{"compound": "Li₃Al₃Sb₂As₂", "space_group": "F-43m", "method": "DFT (r2SCAN)", "formation enthalpy [eV atom⁻¹]": -0.42}
{"compound": "Sr₂AgSi₃", "space_group": "Fmmm", "method": "DFT (r2SCAN)", "formation enthalpy [eV atom⁻¹]": -0.53}
{"compound": "Ba₃Ca₃TlBi₂F", "space_group": "Amm2", "method": "r²SCAN+rVV10", "formation enthalpy [eV atom⁻¹]": -1.39}
{"compound": "Cu₂MoO₄", "space_group": "I4₁/amd", "method": "DFT (PBE)", "formation enthalpy [eV atom⁻¹]": -1.27}
{"compound": "Co3Be2Ge", "space_group": "P-3m1", "method": "DFT (r2SCAN)", "formation enthalpy [eV atom⁻¹]": -0.21}
{"compound": "BaNiO₂", "space_group": "I-42d", "method": "r²SCAN+U", "formation enthalpy [eV atom⁻¹]": -1.87}
{"compound": "KLaPdO₃", "space_group": "C2/m", "method": "DFT (PBE)", "formation enthalpy [eV atom⁻¹]": -1.97}
{"compound": "Na2PtH4", "space_group": "I4/mmm", "method": "DFT (r2SCAN)", "formation enthalpy [eV atom⁻¹]": -0.45}
{"compound": "molybdenum(III) fluoride", "space_group": "R-3c", "method": "r²SCANh", "formation enthalpy [eV atom⁻¹]": -2.70}
{"compound": "perovskite barium uranate(IV)", "space_group": "Pnma", "method": "DFT (PBE)", "formation enthalpy [eV atom⁻¹]": -3.04, "expt.": "BaUO3 (phase not stated): formation enthalpy -1690 kJ/mol (single crystal, 298.15 K, selected value from critical review)"}
{"compound": "Hf₄SnB₄S", "space_group": "P-6m2", "method": "DFT (r2SCAN)", "formation enthalpy [eV atom⁻¹]": -1.04}
{"compound": "NaGeCl3", "space_group": "R-3", "method": "r²SCAN+rVV10", "formation enthalpy [eV atom⁻¹]": -1.40}
{"compound": "BaHgSe₂", "space_group": "Amm2", "method": "r²SCAN+rVV10", "formation enthalpy [eV atom⁻¹]": -1.36}
{"compound": "Mn6Pt9Ga4", "space_group": "P-4m2", "method": "DFT (r2SCAN)", "formation enthalpy [eV atom⁻¹]": -0.68}
{"compound": "delta-tantalum mononitride", "method": "hybrid DFT (HSE06)", "formation enthalpy [eV atom⁻¹]": -0.90, "expt.": "TaN (phase not stated): formation enthalpy -58.2 kcal/mol (298 K)"}
{"compound": "RbMnF4", "space_group": "P21/c", "method": "DFT (PBE)", "formation enthalpy [eV atom⁻¹]": -2.64}